Q: What does r²SCAN give for PtY<sub>3</sub> (space group Pnma, no. 62)?
A: The formation energy is -0.76 eV/atom.

Task: estimate the r²SCAN+rVV10 result for BaGaAs (space group P3m1).
Answer: formation energy -0.89 eV/atom

Task: estimate the r²SCAN result for Ag5BiSe4 (space group C2/m).
Answer: formation energy -0.14 eV/atom

Q: What does r²SCAN+rVV10 give for NbHfSe<sub>4</sub> (space group P2/m, no. 10)?
A: The formation energy is -1.21 eV/atom.

Q: What does r²SCAN+rVV10 give for ZrNp<sub>2</sub>Rb<sub>3</sub>S<sub>6</sub> (space group C2/m, no. 12)?
A: The formation energy is -1.84 eV/atom.

Q: What does r²SCAN+rVV10 give for C<sub>11</sub>H<sub>11</sub>IN<sub>4</sub>O (space group P-1, no. 2)?
A: The formation energy is -0.10 eV/atom.

Task: estimate the r²SCAN result for SrZn<sub>2</sub>As<sub>2</sub>O<sub>8</sub> (space group P2<sub>1</sub>/c, no. 14).
Answer: formation energy -1.88 eV/atom

Task: estimate the r²SCAN result for KMg<sub>3</sub>AlSi<sub>3</sub>O<sub>12</sub>H<sub>2</sub> (space group P1, no. 1).
Answer: formation energy -2.81 eV/atom
In the lab, KMg3AlSi3O12H2 (phlogopite, C2/m) shows a formation enthalpy of -6203.9 kJ/mol (recalculated with revised brucite enthalpy and heat capacity, solution calorimetry).

Q: What does r²SCAN+rVV10 give for BiKCs<sub>2</sub>Cl<sub>6</sub> (space group P2<sub>1</sub>/c, no. 14)?
A: The formation energy is -1.95 eV/atom.

Q: What does r²SCAN give for Ti3Zn2 (space group I4/mmm)?
A: The formation energy is -0.21 eV/atom.

Q: What does r²SCAN+U+rVV10 give for CrAlCl<sub>6</sub> (space group C2, no. 5)?
A: The formation energy is -1.60 eV/atom.

Q: What does r²SCAN give for Sc6IrCu5 (space group Cmmm)?
A: The formation energy is -0.43 eV/atom.

Task: estimate the r²SCAN+rVV10 result for Cs2Ac2NpSe6 (space group C2/m).
Answer: formation energy -1.94 eV/atom

Q: What does r²SCAN give for V5Au (space group Cmmm)?
A: The formation energy is -0.06 eV/atom.

Task: estimate the r²SCAN result for Mg<sub>2</sub>LaCa (space group P4/mmm, no. 123).
Answer: formation energy -0.09 eV/atom

Task: estimate the r²SCAN+rVV10 result for AgSrBr<sub>2</sub>Cl (space group P2<sub>1</sub>/m, no. 11).
Answer: formation energy -1.72 eV/atom

Q: What does r²SCAN give for InNaSiS<sub>4</sub> (space group Cmcm, no. 63)?
A: The formation energy is -0.94 eV/atom.

Q: What does r²SCAN+rVV10 give for PaCsOSe<sub>2</sub> (space group P2<sub>1</sub>/m, no. 11)?
A: The formation energy is -2.21 eV/atom.

Q: What does r²SCAN give for TaTiB<sub>3</sub> (space group Cmcm, no. 63)?
A: The formation energy is -1.01 eV/atom.

Q: What does r²SCAN+rVV10 give for RbCmPo2 (space group R-3m)?
A: The formation energy is -1.30 eV/atom.

Task: estimate the r²SCAN result for ZnNi<sub>7</sub>As<sub>2</sub> (space group I4/mmm, no. 139).
Answer: formation energy -0.17 eV/atom

Q: What does r²SCAN give for Np<sub>2</sub>Rb<sub>3</sub>O<sub>5</sub>F<sub>2</sub> (space group I4/mmm, no. 139)?
A: The formation energy is -3.08 eV/atom.

Task: estimate the r²SCAN+rVV10 result for C<sub>9</sub>H<sub>18</sub>Cl<sub>4</sub>N<sub>3</sub>O<sub>2</sub>P<sub>3</sub> (space group P-1, no. 2).
Answer: formation energy -0.41 eV/atom

Task: estimate the r²SCAN result for Pd<sub>2</sub>Ni<sub>2</sub>Ti<sub>2</sub>HfAs<sub>4</sub> (space group Pm, no. 6).
Answer: formation energy -0.79 eV/atom

Task: estimate the r²SCAN result for LiTlTeS3 (space group Cmcm, orthorhombic).
Answer: formation energy -0.47 eV/atom

Task: estimate the r²SCAN+rVV10 result for C<sub>4</sub>H<sub>9</sub>N<sub>4</sub>Sb (space group P-1, no. 2).
Answer: formation energy 0.00 eV/atom

Q: What does r²SCAN give for Ga<sub>5</sub>In<sub>3</sub>O<sub>12</sub> (space group Ia-3d, no. 230)?
A: The formation energy is -1.96 eV/atom.

Task: estimate the r²SCAN result for Hf3ZrCo4 (space group R-3m).
Answer: formation energy -0.39 eV/atom

Q: What does r²SCAN give for Al<sub>2</sub>Ni<sub>4</sub>TiSc (space group P4/mmm, no. 123)?
A: The formation energy is -0.64 eV/atom.

Q: What does r²SCAN give for AlCoSc (space group Pnma, no. 62)?
A: The formation energy is -0.42 eV/atom.

Q: What does r²SCAN give for AgZrB<sub>2</sub>O<sub>6</sub> (space group C2/c, no. 15)?
A: The formation energy is -2.36 eV/atom.

Task: estimate the r²SCAN+rVV10 result for C<sub>2</sub>H<sub>8</sub>ONI (space group P-1, no. 2).
Answer: formation energy -0.43 eV/atom